Calculated properties

ZrSi$_2$ (Cmcm), free-standing wire, 0.93 nm across and running along [100],, 15-atom Zr$_5$Si$_{10}$ repeat unit / DFT-r2SCAN (remark: partly reconstructed from the ideal cut; magnetic here, unlike the bulk, perhaps spuriously) / mean change in bond length on relaxing from the ideal cut -1.9 % / largest distance between nuclei across the wire 7.9 Å
β-Si$_3$N$_4$(0001) surface with 6.0 NH$_2$ and 6.0 NH groups per nm², etch step (*N)2(*NH)SiF + HF(g) → (*N)(*NH)SiF2 + *NH (HF breaking the Si-N back bond (to *N)), cell area 1.50 nm² / rev-vdW-DF2//r²SCAN+rVV10 (remark: r2SCAN+rVV10 missed its lab check on barriers) / activation barrier (from the adsorbed state) 1.32 eV / transition-state energy (relative to the separated reactants) 0.58 eV / reverse barrier 0.35 eV
halite-type ZnS with cadmium replacing 41.7% of the host cations, zero external stress, random alloy modelled by one Zn$_{28}$Cd$_{20}$S$_{48}$ SQS / r²SCAN+rVV10 (remark: the same calculation in HSE06 missed its lab check) / calculated band gap (counting any defect levels) 1.51 eV
oxygen vacancy with incorporated hydrogen near the interface between amorphous HfO$_2$ and the amorphous SiO$_2$ beneath it, depth in a-HfO$_2$ = 2.7 Å, relative to interface 1 / DFT-r2SCAN (remark: one site in one model; the passivant doesn't stay bonded at the defect; a nearby site is lower; a lower state of another sort isn't counted; the same calculation in HSE06 missed its lab check) / transition level above valence band of amorphous HfO2 (+3/+1) 1.92 eV
reaction Ni(tmeda)Cl2(g) + H2O(g) → Ni(s) + tmeda(g) + 1/2 O2(g) + 2 HCl(g), tmeda: tetramethylethylenediamine / r²SCAN+rVV10//rev-vdW-DF2 (remark: this method missed its lab check, putting depositions too far uphill) / electronic reaction energy 3.90 eV / reaction free energy with each gas at 1 bar (200 °C) 2.47 eV / reaction free energy with each gas at 1 bar (300 °C) 2.23 eV / reaction free energy with each gas at 1 bar (400 °C) 1.99 eV
amorphous phase of InGaZnO$_4$ (3 K/ps quench), O atom (of a hydroxyl; neighbours Ga at 1.83 Å (which has 4 O), Zn at 1.97 Å (5 O); H at 1.002 Å; 1.0 Å from the defect) at interstitial H (charge -1; as a hydroxyl; nearest metals Ga at 2.4 Å, Zn at 2.4 Å, In at 2.5 Å, In at 2.8 Å and Ga at 3.3 Å) / DFT-r2SCAN (remark: such values missed their lab check; a learned potential made the glass; it may ionize in a larger cell; metals trap two of the electrons, and in HSE06 such forms are almost never as stable as charge +1; includes a lasting rearrangement of the glass) / quadrupole coupling C_Q of ¹⁷O 5.93 MHz / field-gradient asymmetry η 0.57
oxygen-deficient ferroelectric o-phase Hf$_{0.5}$Zr$_{0.5}$O$_2$ (Pca2_1), uncompensated, O-site vacancy fraction 3.12%, (001) film, equibiaxial strain -2%, one SQS realization, cell contents Hf$_{16}$Zr$_{16}$O$_{62}$ / r²SCAN+rVV10 / density 8.477 g/cm³ / effective polar phonon frequency 332 cm-1
near-interface Si dangling-bond defect in Si$_2$N$_2$O/Si(001) (three Si neighbors) after substitution of Sb for the undercoordinated atom, distance from interface 2 into the Si: 1.0 Å / DFT-r2SCAN (remark: one site in one model; shallow levels aren't counted) / stable charge across the gap of Si 0.00 e
SrZrO$_3$ perovskite containing 1 strontium vacancy and 1 oxygen vacancy per 8 formula units, lowest in energy of the configurations tested, no applied stress, space group Pm / r²SCAN+rVV10 (remark: not checked against measurements) / effective coordination number of Zr 5.7 / largest displacement of Zr from its ideal site 0.19 Å / largest displacement of O from its ideal site 0.67 Å
O-modified W(110) (1.2 O nm⁻² added to the bare surface), recoil ejection of WO from the surface, kick along the outward normal to the group WO as a whole with ligands that it shared with its neighbours, which has 10 W-W and 2 O-W bonds to the surface and whose W lies 1.16 Å below the highest atom, 0.85 nm² cell at 0 K / DFT-r2SCAN (remark: this method missed its lab check on differences between elements' cohesive energies) / frozen-atom removal energy (to take neutral WO far away with every atom frozen) 12.69 eV
α-cristobalite SiO$_2$(101) surface with 4.9 single silanol groups per nm², band of the Hf-C stretch of CH3 bonded to Hf (mixed with the torsion of OH bonded to Si; one mode per cell) at the reacting site after the step O-H* + Hf(MeCp)2Me(OMe) → O-Hf(MeCp)2Me* + MeOH, simulation cell of 1.6 nm² / rev-vdW-DF2 (remark: not checked against measurements; the product may have lower forms) / infrared intensity (per cell, field normal to the surface) 7.6 km/mol
bare Ru(0001), band of the C-H stretch of CH3 bonded to N (the 2nd highest in wavenumber of 7 such; 2 modes per cell) at the reacting site after the step Ta(NMe2)5 → Ta(NMe2)4* + NMe2*, 1.0 nm² cell / rev-vdW-DF2 (remark: not checked against measurements; the product may have lower forms) / infrared intensity (per cell, field normal to the surface) 4.7 km/mol
transition state in the aqueous cleavage of Sc-N in the ScF$_2$(H$_2$O)-NHSc(OH)$_2$(H$_2$O) model cluster of ScN by the OH⁻ ion, 3 further explicit waters, etchant at 1 mol/L, hydrolysis; at this point: Sc-N breaks and H transfer / ωB97M-V/SMD//B3LYP-D4 / Sc-N Wiberg bond order (bond to the leaving group) 0.14 / intrinsic atomic orbital charge on the central Sc 1.40 e / intrinsic atomic orbital charge on the leaving N -1.01 e
CoSi2 (Fm-3m), In on Co's site, rich limits set by the pure elements or spontaneous vacancies, ignoring other compounds / optB86b-vdW on r²SCAN geometries (remark: not checked against measurements) / solution energy (Co-rich, In from bulk In) 4.12 eV / solution energy (Si-rich, In from bulk In) 2.77 eV
AlN(0001) with H covering the rest of the surface, reaction H2O(g) + C2H5* → OH* + C2H6(g) (exchange with a surface group; the molecule's H atom bonds to the surface group's C atom, and the rest of the molecule stays on the surface) at a surface Al atom, H on three top atoms in four, a neighbouring Al bears H, 1.00 nm² cell / transition-state theory on rev-vdW-DF2//r²SCAN+rVV10 (remark: not checked against measurements; the surface rearranged as it relaxed) / log10 of the rate constant of crossing the barrier in s⁻¹ (from the adsorbed state, 1100 °C) 9.9 / log10 of the rate constant of crossing the barrier in s⁻¹ (from the adsorbed state, 1350 °C) 10.4 / log10 of the rate constant of crossing the barrier in s⁻¹ (from the adsorbed state, 1600 °C) 10.8
rutile SnO$_2$, interstitial N diffusion, path: the lowest for long-range travel along one line, charge +1 / DFT-r2SCAN (remark: a change of spin could lower the barrier; a rival form or path lies close; not checked against measurements) / migration volume (positive if pressure raises the barrier) -3.1 Å³
In2O3 (Ia-3) with Cl on 1.04% of the O sites (4.8×10²⁰ cm⁻³), periodic array of neutral dopants, at the undoped r2SCAN lattice, no spin-orbit coupling / DFT-r2SCAN (remark: not checked against measurements) / number of free electrons per dopant 1
zircon-type ZrSiO$_4$, Y-for-Zr substitution, total magnetic moment 1 μB for q = 0 and 0 μB for q = -1 / DFT-HSE06 (remark: depends on the cell's size; such energies were too low in their lab check) / vertical emission energy if radiative (electron capture at charge 0) 4.51 eV / vertical photoionization energy (hole release from charge 0) 1.95 eV
reaction of the HF$_2$⁻ anion with Zr(OH)$_3$–OZr(OH)$_3$ (model compound for ZrO$_2$) that cleaves the Zr–O linkage in water, 2 added explicit waters, c(etchant) = 1 mol/L, via initial addition of the new group to the metal / PBE0-D3(BJ)/SMD//B3LYP-D4 (remark: this method missed its lab check; the change with temperature is unreliable; the metal has fewer neighbors than in many solids, so may react far more easily than its film; the metal may hold too few waters; ωB97M-V's barriers on metals are below measured ones; forms with a further bridge, which can be much lower, were left out) / log10 of the Eyring rate per bond in s⁻¹ (80 °C, 1 mol/L of etchant) 5.0
Si-doped γ-InSe (space group R3m), 6.25% Si on the In sublattice, 1.1×10²¹ cm⁻³, bulk layered crystal, periodic array of neutral dopants, site beside 3 Se and 1 In (in its layer's upper half, along z), at the undoped r2SCAN+rVV10 lattice, site symmetry 3m / r²SCAN+rVV10 (remark: not checked against measurements; another form is close in energy, and other methods may prefer it; rough, as the carriers share unlike valleys) / mean linear lattice strain if the cell were freed -0.255 % / lattice strain along c if the cell were freed -0.735 % / lattice strain perpendicular to c if the cell were freed -0.015 % / linear lattice strain per dopant density -2.40 Å³ / calculated change in the band gap from the dopants' lattice strain alone -0.038 eV
BF adsorbed on Rh(100) / optB88-vdW//rev-vdW-DF2 (remark: the same calculation in rev-vdW-DF2 missed its lab check) / formation energy (against BH3(g), HF(g) and H2(g)) -3.30 eV
CaMgSi$_2$O$_6$ in the amorphous state, reaction Mg-O + NH3 → Mg-NH2 + H-O of one molecule with one Mg-O bond, at one 2.19 Å bond picked as typical, with the attacked Mg bonded to 6 O, and the leaving O to 1 Si, 2 Mg and 1 Ca at angles of 93°, 113° and 138° to the bond, with the molecule beside it, before it reacts / r²SCAN+rVV10 (remark: a learned potential made the glass; other bonds change too) / Bader charge of the attacked Mg 1.70 e / Bader charge of the leaving O -1.63 e / Bader charge of the molecule's N -1.28 e / Bader charge of the transferred H 0.41 e
monoclinic ZrO2 (P21/c), C on O's site next to Ta on Zr's site, charge 0, spin 1/2, on the O site with 4 Zr at a mean 2.21 Å, about C1 symmetry, nucleus: O with 3 Zr at 2.15 to 2.28 Å and 1 Ta at 2.21 Å, 2.54 Å from the atom with the most spin / r²SCAN on HSE06 geometries (remark: this charge is never the stable one) / quadrupole coupling eQVzz/h of ¹⁷O -1.56 MHz / net spin on the atom (in its Voronoi cell) 0.058 electrons
a-In–Ga–Zn–O with cation ratio In:Ga:Zn = 2:3:1, Ga atom (bonded to 4 O; 3.39 Å from the defect) at an O vacancy (charge 0; the missing O was bonded to 2 Ga and 1 Zn; nearest metals Ga at 0.9 Å, Ga at 2.0 Å, Zn at 2.2 Å, Zn at 2.9 Å and Ga at 3.2 Å) / HSE06 on r²SCAN geometries (remark: such values missed their lab check; a learned potential made the glass; includes a lasting rearrangement of the glass) / quadrupole coupling C_Q of ⁷¹Ga 10.8 MHz
the aqueous oxidation of the Ge-Si bond of Ge(SiH3)2(OH)-SiH3 (a cluster model of SiGe) by H2SO5, 3 further explicit waters, etchant at 1 mol/L, its parts already together, one-step oxidation / r²SCAN-D4/SMD//B3LYP-D4 (remark: this method missed its lab check) / Gibbs energy of the reactant complex relative to the separated reactants (25 °C) 10.9 kJ/mol / Gibbs energy of the transition state relative to the separated reactants (Ge-O forms, Si-O forms, Ge-Si breaks, O-O breaks and 2 H transfers, 25 °C) 48.3 kJ/mol / Gibbs energy of the product complex relative to the separated reactants (25 °C) -426.8 kJ/mol
bare m-HfO$_2$($\bar{1}$11) surface, one impact of a neutral 50 eV Kr atom, incident normal to the surface, aimed at a point 0.1 Å from the highest Hf atom, on a line 1.69 Å from O at the top and 0.10 Å from Hf 0.9 Å under the top, slab at 0 K / r²SCAN molecular dynamics (remark: not checked against measurements; one trajectory, not a mean) / number of the slab's bonds left broken 0.00
intermediate complex on the reactant side of the transition state for the gas-phase insertion BBr$_3$ + SiHCl → BBr$_2$SiHBrCl, spin singlet / ωB97X-D3(BJ) / entropy at 298 K and 1 bar relative to the separated reactants -158.5 J/(mol K) / B-H distance (additional bond between the two reactants) 1.29 Å / B-H Mayer bond order (additional bond between the two reactants) 0.55 / total Hirshfeld charge on the first reactant's atoms -0.10 e
gaseous NiF, name: nickel monofluoride / binary-encounter-Bethe (BEB) theory on Hartree-Fock orbitals with an ωB97M-V threshold (remark: not checked against measurements) / total electron-impact ionization cross section at 10 eV 0.0257 Å² / total electron-impact ionization cross section at 12 eV 0.127 Å² / total electron-impact ionization cross section at 15 eV 0.518 Å² / total electron-impact ionization cross section at 50 eV 3.96 Å²
GaAs, Sn-vacancy pair ($\mathrm{Sn_{Ga}}$–$\mathrm{Va_{As}}$), charge +1, spin 1/2, about Cs symmetry, nucleus: Ga with 4 As at 2.45 to 2.46 Å, 4.13 Å from the atom with the most spin, mean of 2 alike / DFT-HSE06 (remark: this charge is never the stable one; the isotropic part lacks core polarization) / principal ⁶⁹Ga hyperfine value (smallest in size) 109 MHz / principal ⁶⁹Ga hyperfine value (middle in size) 111 MHz / principal ⁶⁹Ga hyperfine value (largest in size) 128 MHz
gaseous Ta(NEt)F3, name: (ethylimido)trifluorotantalum / binary-encounter-Bethe (BEB) theory on G0W0 levels//ωB97X-D3(BJ) (remark: not checked against measurements) / total electron-impact ionization cross section at 12 eV 0.369 Å² / total electron-impact ionization cross section at 15 eV 1.21 Å² / total electron-impact ionization cross section at 20 eV 4.12 Å² / total electron-impact ionization cross section at 30 eV 8.91 Å² / total electron-impact ionization cross section at 50 eV 13.4 Å² / total electron-impact ionization cross section at 70 eV 14.9 Å²
the gas-phase dissociative electron attachment e⁻ + ScH(tBu)2 → ScH(tBu) + tBu⁻ / ωB97M-V//ωB97X-D3(BJ) (remark: not checked against measurements) / thermochemical threshold energy at 0 K 2.74 eV
bixbyite In$_2$O$_3$ (Ia$\bar{3}$), Ir-for-In substitution, charge +1, spin 1/2, on the In site with 6 O at a mean 2.18 Å, about Ci symmetry, nucleus: Ir with 6 O at 2.00 to 2.06 Å, part of the defect and with the most spin / r²SCAN on HSE06 geometries (remark: transition-metal guests' couplings missed their lab check; the orbital term is left out, and may be large; the isotropic part lacks core polarization; in a test radical the isotropic part was over 25% off the all-electron value) / axial ¹⁹³Ir hyperfine coupling b (A∥ = a + 2b) -20.0 MHz